Computed values

GGA-PBE predicts that Al2InN3 (space group Cmc21) has a volume of 12.2 Å³/atom.
In experiments on SnS2 (P-3m1), the electron affinity is 4.16 eV (single crystal, 300 K, slight surface contamination, possible band bending, XPS and IPES). LDA gives a (110)-oriented surface of stannic sulfide (SnS2) (space group I-42d) (t_film = 5.7 Å) an electron affinity of 4.32 eV.
GGA-PBE gives a neutral Ag vacancy in Ag3Pd (space group Pm-3m) (32-atom cell) a mean outward shift of the defect site's first shell of neighbours of -0.033 Å and a largest shift of a host atom of 0.060 Å.
LDA predicts that the CaSiGe (11-20) surface (space group R3m) (t_film = 7.8 Å) (remark: doubtful: it includes the strain energy of another functional's geometry) has a surface energy of 1.07 J/m2.
PET-OMat-S+D3(BJ) (machine-learned potential) predicts that a sheet of diindium pentatelluride (In2Te5) (space group Cmc21) (1 ML) has a formation energy of -0.08 eV/atom.
r²SCAN predicts that the Mo2CoS4 (010) surface (space group C2/m) (t_film = 8.0 Å) has a density of states within about 0.2 eV of the Fermi level of 0.436 states/eV per atom.
RPBE predicts that Mg3Cd (space group P63/mmc) has a calculated band gap of 0.00 eV.
rev-vdW-DF2 predicts that the neutral hydrogen interstitial in carbon (C) (space group Fmmm) (periodic cell with 24 atoms) has a largest shift of a host atom of 0.272 Å.
PBE+D3(BJ) predicts that zinc substituting for gallium in InGaSe2 (space group R3m) (site fraction 1/7) has a substitution energy of 0.56 eV.
Experimentally, Sb2Se3 (Pnma) has an electron affinity of 4.15 eV. rev-vdW-DF2 gives a sheet of orthorhombic diantimony triselenide (1 ML) an electron affinity of 4.60 eV.
LAK gives antimony substituting for tantalum in TaNbN2 (space group Pmm2) (-1% biaxial strain in the (010) plane ({11-20} of the parent hexagonal lattice), 25% Sb doping) a density of states within about 0.4 eV of the Fermi level of 0.079 states/eV per atom.
GGA-PBE predicts that the CrAu4 (110) surface (space group I4/m) (t_film = 13.8 Å) has a surface energy of 1.02 J/m2.